DFT results

With PBE, we obtain for SrAu₂Si₂ (I4/mmm) a volumetric mass density of 8.82 g/cm3, a decomposition energy (negative if stable) of -21 meV/atom, an atomization energy per atom of 3.87 eV atom⁻¹ and a DOS at the Fermi level of 0.32 per eV per atom.
Calculations on YRhGa (Pnma) with PBE yield a volumetric mass density of 7.55 g/cm3, a decomposition energy (negative if stable) of -64 meV/atom, an atomization energy per atom of 5.06 eV atom⁻¹ and a DOS at the Fermi level of 0.62 per eV per atom.
With PBEsol, we obtain for La₂RhCuAs₂ (P6̄m2) a volumetric mass density of 7.77 g/cm3 and a DOS at the Fermi level of 0.52 per eV per atom.
Calculations on W₃ReGeAs₅ (Cm) with r2SCAN yield a volumetric mass density of 11.44 g/cm3, a decomposition energy (negative if stable) of -4 meV/atom, an atomization energy per atom of 5.07 eV atom⁻¹ and a DOS at the Fermi level of 0.29 per eV per atom.